When lithium niobite (space group P6_3/mmc, no. 194) is calculated with r2SCAN meta-GGA, the thermal pressure coefficient along the a axis at 300 K is 5.2 MPa/K, the ∂Pb/∂T at constant strain at 300 K is 5.2 MPa/K and the c-axis thermal pressure coefficient at 300 K is 5.2 MPa/K. When graphite (carbon) (space group P6_3/mmc, no. 194) is calculated with r2SCAN+rVV10, the thermal pressure coefficient along the a axis at 300 K is -1.7 MPa/K, the ∂Pb/∂T at constant strain at 300 K is -1.7 MPa/K and the c-axis thermal pressure coefficient at 300 K is 0.96 MPa/K. When stannite Cu2HgSnSe4 (space group I-42m) is calculated with r2SCAN meta-GGA, the thermal pressure coefficient along the a axis at 300 K is 1.8 MPa/K, the ∂Pb/∂T at constant strain at 300 K is 1.8 MPa/K and the c-axis thermal pressure coefficient at 300 K is 1.6 MPa/K. When vanadium monoxide (space group Pmmn, no. 59) is calculated with r2SCAN+U, the thermal pressure coefficient along the a axis at 300 K is 4.5 MPa/K, the ∂Pb/∂T at constant strain at 300 K is 4.2 MPa/K and the c-axis thermal pressure coefficient at 300 K is 4.5 MPa/K. When wurtzite CdTe (space group P63mc) is calculated with r2SCAN+rVV10, the thermal pressure coefficient along the a axis at 300 K is 0.57 MPa/K, the ∂Pb/∂T at constant strain at 300 K is 0.57 MPa/K and the c-axis thermal pressure coefficient at 300 K is 0.58 MPa/K. We ran r2SCAN meta-GGA on orthorhombic nickel germanide and found that its thermal pressure coefficient along the a axis at 300 K is 5.5 MPa/K, its ∂Pb/∂T at constant strain at 300 K is 4.8 MPa/K and its c-axis thermal pressure coefficient at 300 K is 5.4 MPa/K. We ran r2SCAN meta-GGA on wurtzite zinc sulfide (space group P6_3mc, no. 186) and found that its thermal pressure coefficient along the a axis at 300 K is 1.7 MPa/K, its ∂Pb/∂T at constant strain at 300 K is 1.7 MPa/K and its c-axis thermal pressure coefficient at 300 K is 1.6 MPa/K. We ran r2SCAN+rVV10 on trigonal Te (space group P3121) and found that its thermal pressure coefficient along the a axis at 300 K is 1.2 MPa/K, its ∂Pb/∂T at constant strain at 300 K is 1.2 MPa/K and its c-axis thermal pressure coefficient at 300 K is 1.3 MPa/K. We ran r2SCAN meta-GGA on hcp Ag (space group P63/mmc) and found that its thermal pressure coefficient along the a axis at 300 K is 6.1 MPa/K, its ∂Pb/∂T at constant strain at 300 K is 6.1 MPa/K and its c-axis thermal pressure coefficient at 300 K is 6.0 MPa/K. When CrWO4 (chromium tungsten oxide) (space group Cmmm, no. 65) is calculated with r2SCAN+U, the thermal pressure coefficient along the a axis at 300 K is 2.2 MPa/K, the ∂Pb/∂T at constant strain at 300 K is 2.5 MPa/K and the c-axis thermal pressure coefficient at 300 K is 3.4 MPa/K. When LaCoIn5 (space group P4/mmm) is calculated with r2SCAN meta-GGA, the thermal pressure coefficient along the a axis at 300 K is 3.3 MPa/K, the ∂Pb/∂T at constant strain at 300 K is 3.3 MPa/K and the c-axis thermal pressure coefficient at 300 K is 3.3 MPa/K. When LaRhIn (space group P-62m) is calculated with r2SCAN meta-GGA, the thermal pressure coefficient along the a axis at 300 K is 3.8 MPa/K, the ∂Pb/∂T at constant strain at 300 K is 3.8 MPa/K and the c-axis thermal pressure coefficient at 300 K is 3.8 MPa/K. When cupric oxide (space group P4_2/mmc, no. 131) is calculated with r2SCAN meta-GGA, the thermal pressure coefficient along the a axis at 300 K is 2.5 MPa/K, the ∂Pb/∂T at constant strain at 300 K is 2.5 MPa/K and the c-axis thermal pressure coefficient at 300 K is 3.1 MPa/K. When MnCoGe (manganese cobalt germanide) (space group P3m1, no. 156) is calculated with r2SCAN meta-GGA, the thermal pressure coefficient along the a axis at 300 K is 5.8 MPa/K, the ∂Pb/∂T at constant strain at 300 K is 5.8 MPa/K and the c-axis thermal pressure coefficient at 300 K is 2.7 MPa/K. We ran r2SCAN meta-GGA on ZrRhP (zirconium rhodium phosphide) (space group Pnma, no. 62) and found that its thermal pressure coefficient along the a axis at 300 K is 5.2 MPa/K, its ∂Pb/∂T at constant strain at 300 K is 5.2 MPa/K and its c-axis thermal pressure coefficient at 300 K is 5.6 MPa/K. When 2H-zinc selenide is calculated with r2SCAN meta-GGA, the thermal pressure coefficient along the a axis at 300 K is 1.6 MPa/K, the ∂Pb/∂T at constant strain at 300 K is 1.6 MPa/K and the c-axis thermal pressure coefficient at 300 K is 1.5 MPa/K.